Simulation summary

crystal & symmetry & case & theory & calculated minimum direct band gap [eV] & experimental value \\
\hline
ZrLaN₂I & P2₁/m & external pressure of 2 GPa & optB88-vdW & 2.167 & - \\
KHS & P21/m & +2.4% biaxial strain in the (001) plane, other dimensions held & HSE06 & 4.254 & - \\
TlCaSeCl & R3m & using the CaTlSeBr cell parameters & HISS & 3.663 & - \\
scandium(III) sulfide & R-3c & (11-20) in-plane biaxial strain of -0.8% & RS-DDH & 2.719 & unstrained Sc2S3 (Fddd): band gap 2.8 eV \\
RbNa2SbO4 & I-42m & +3% biaxial strain in the (001) plane & r²SCAN+D3(BJ) & 3.313 & - \\
AlBAs₂ & P-4m2 & (001) in-plane biaxial strain of -1% & HSE06 & 1.481 & - \\
Ba3Sb2 & P-3m1 & - & DD-RSH-CAM & 1.201 & - \\
lutetium titanate & C2/m & [001] axis strained by +3%, remaining dimensions unchanged & r²SCAN+SOC & 4.048 & - \\
ordered Ge₀.₂₅Si₀.₇₅ & Pmmn & (001) in-plane biaxial strain of -1.5% & MN12-SX & 1.285 & - \\
Al₅GaPAs₅ & P3m1 & (0001) in-plane biaxial strain of -2.4% & evGW0@r²SCAN & 2.738 & - \\
Pt₃TiS₃Se₅ & Pm & - & HSE06+D3(BJ) & 0.606 & - \\
Cd5S4Se & Cm & +3% uniaxial strain along [010] & r²SCAN & 1.344 & - \\